Compound, Symmetry, Case, Theory, Remark, Result, measured
moncheite (PtTe₂), -, -, vdW-DF-C09, -, c13 43.74 GPa; c33 55.08 GPa; c44 30.29 GPa; VRH Poisson's ratio 0.289, -
fluorite-type BaCl₂, -, -, PBEsol, -, lowest Γ-point phonon frequency excluding acoustic modes (imaginary reported as negative) 131.1 1/cm; mean electronic dielectric constant ε∞ 3.031, -
ordered Mg₀.₅Zn₀.₅O, P3m1, under biaxial strain of +1% in the (101̄0) plane, PBE+D3, -, energy relative to the unstrained structure 1.331 meV/atom; mean in-plane stress (negative in compression) 1.666 GPa, -
Cu2Sb2Se5, -, "sheet, +2% biaxial strain in its plane", SevenNet-0 (machine-learned potential), -, energy relative to the unstrained structure 4.368 meV/atom; mean in-plane 2D stress (positive = tensile) 2.323 N/m, -
wurtzite AlAs, P63mc, +3.6% biaxial strain in the (10-10) plane, PBEsol, -, calculated band gap 1.16 eV, unstrained AlAs (F-43m): band gap = 2.16 eV (298 K)
Fe₅SiC₂, Fmm2, -, PBE, -, highest spin magnetic moment among all atomic sites 1.470 μ_B, -
ordered Hg₀.₅Zn₀.₅S, P3m1, "+1.6% [0001] uniaxial strain, lateral dimensions fixed", PET-MAD-S 1.6 (machine-learned potential), without LO-TO splitting, ω_max(Γ) 312 1/cm, -
ZrSe₂, Pca2₁, -, r²SCAN+D3(BJ), -, isotropic shear modulus μ (Hill approximation) 37.26 GPa; Young's modulus E in the Hill approximation 96.97 GPa; structural energy difference relative to the P21/c form 37.22 meV/atom; VRH Poisson's ratio 0.301; longitudinal sound speed in the polycrystalline material 4.670 km/s, -
Co₄Cu₃Al₇, P3m1, -, EAM (force field), doubtful: it relaxed to a cell whose proportions differ from the given one's by over 8%, average volume per atom 13.9 Å3/atom, -
Ni₂NBr, P6̄m2, pressure: 10 GPa, HSE06, -, net magnetization 1.00 Bohr magnetons per atom, -
ordered Hf₀.₇₅Zr₀.₂₅O₂, Pmm2, -, r²SCAN+rVV10, doubtful: the result may have an error that comes from the set-up or the analysis, CBM effective mass 1.04 m₀, -
PtIr₂Al₆, Pmmm, under biaxial strain of +0.5% in the (001) plane, PBEsol, -, average volume per atom 17.2 Å3/atom, -